First-principles data

a shorted capacitor of polar (Pca21) Hf0.5Zr0.5O2 (001) between W(110) electrodes, 8 cation planes thick, ordered alloy, bcc W strained to fit the film, abrupt single-domain model, polarization counted from cubic fluorite, with 1 O added for each outermost cation at its top interface, polarized toward the top interface, at the interface that the polarization points toward
functional: r2SCAN+rVV10
remark: not checked against measurements
areal number density of film O to electrode W contacts: 29.0 per nm²
minimum distance between O in the film and W in the electrode: 2.03 Å
average length of interfacial contacts between O atoms of the film and W atoms of the electrode: 2.17 Å
areal number density of film Zr to electrode W contacts: 16.4 per nm²
minimum distance between Zr in the film and W in the electrode: 2.97 Å
average length of interfacial contacts between Zr atoms of the film and W atoms of the electrode: 3.45 Å